## a-SiO2 slab with 4.1 surface OH per nm², reaction SiMe2(nBu)(NMe2) → SiC8H21N(H)* (in which the surface's O-H bond parts, with what it took from the surface in brackets; SiMe2(nBu)(NMe2) = butyl(dimethylamino)dimethylsilane), 10 Pa gas pressure, 1.45 nm² cell
transition-state theory on optB88-vdW//r2SCAN+rVV10 results
remark: r2SCAN+rVV10 missed its lab check on sticking probabilities; one patch of a glass that a learned potential made; the product can fall back, so it assumes a further step that takes 1 s; the saddle may be that of another motion; the slab has a lower form
log10(r_net / s⁻¹) per site at 150 °C, competing reactions neglected: 2.7
log10(r_net / s⁻¹) per site at 250 °C, competing reactions neglected: 0.3
log10(r_net / s⁻¹) per site at 350 °C, competing reactions neglected: -2.4
log10(r_net / s⁻¹) per site at 450 °C, competing reactions neglected: -4.3